When the reaction Al(NMe2)* + F* + HNMe2(g) → Al(NMe2)2* + HF(g) at a top Al atom (originally bonded to 3 F and 3 O) on fluorinated α-Al2O3(0001), θ(F) = 10.2 nm⁻² (reconstructed surface, 1.37 nm² cell) is calculated with RPBE//r2SCAN+rVV10 (remark: not checked against measurements; the starting site has a lower form; the surface has many rebuilt forms, and lower ones may exist), the ligand-uptake reaction energy is 1.11 eV.
We ran rev-vdW-DF2//r2SCAN+rVV10 on the reaction Hf(acac)3* + Hacac(g) → Hf(acac)4* + H* (on O) at a top Hf atom (originally bonded to 5 O) on bare amorphous HfO2 (1.19 nm² cell) (remark: not checked against measurements; a state may be metastable; crowded by its periodic images; one patch of a glass that a learned potential made) and found that its ligand-uptake reaction energy is -0.60 eV.
We ran RPBE//r2SCAN+rVV10 on the reaction Al* + F* + C2H6(g) → Al(C2H5)* + HF(g) at a top Al atom (originally bonded to 5 F) on non-crystalline AlF3 (1.39 nm² slab cell) (remark: not checked against measurements; one site of one small amorphous model) and found that its ligand-uptake reaction energy is 1.96 eV.
We ran rev-vdW-DF2//r2SCAN+rVV10 on the reaction Hf(Me2amd)2* + F* + H(Me2amd)(g) → Hf(Me2amd)3* + HF(g) (Me2amd = N,N'-dimethylacetamidinate) at a top Hf atom (originally bonded to 6 F) on (100)-oriented HfF4 surface (1.52 nm² slab cell) (remark: not checked against measurements; a state may be metastable) and found that its ligand-uptake reaction energy is 0.76 eV.